DFT results

C at the Rh Σ3 (112)[1-10] symmetric tilt GB (fcc) (most stable interstitial site, one solute atom per 0.71 nm²) was studied in r2SCAN (remark: this method missed its lab check), where its energy change on moving the solute from an interstitial site in bulk Rh to the segregation site equals -0.46 eV.

Within r2SCAN, B at the coincidence interface of Rh(111) with TiN(001) (one solute atom per 1.00 nm², matched at 16:11 surface cells, rotated by 4.3°, TiN strained by 2.4% and -0.8%) (remark: not checked against measurements; an idealized interface, with no sites tried inside the TiN) is found to have a segregation energy at the most stable site, relative to an interstitial site in bulk Rh (negative = favorable segregation) of -1.05 eV.

O at the coincidence interface of Rh(111) with N-terminated WC-type TaN(0001) (substituting for Rh 1.9 Å from the interface plane, one solute atom per 1.00 nm², matched at 16:13 surface cells, rotated by 13.9°, TaN strained by 1.5% and 1.5%) was studied in r2SCAN (remark: not checked against measurements; an idealized interface, with no sites tried inside the TaN; the solute relaxes over 1 Å off that site), where its energy change on moving the solute from an interstitial site in bulk Rh to the segregation site equals -0.93 eV.